First-principles data

Task: estimate the LDA result for orthorhombic TaIr2Au (space group Immm, no. 71).
Answer: density of states within about 0.4 eV of the Fermi level 0.648 states/eV per atom